At the HSE06 level, monoclinic MnPtSe$_2$S$_2$ (Cm) (superlattice period 1 + 1) shows a net spin moment of 0.50 μ_B/atom.
At the HISS level, rhombohedral Ni$_6$MnBi (R$\bar{3}$m) (superlattice period 2 + 2) shows a net spin moment of 1.01 μ_B/atom.
At the PBEsol level, Co4Ir2WMo (No. 8) (superlattice, 2/2 stacking) shows a net spin moment of 0.18 μ_B/atom.
At the MS0 level, Ru3Co2Cu (P3m1) shows a net spin moment of 0.63 μ_B/atom.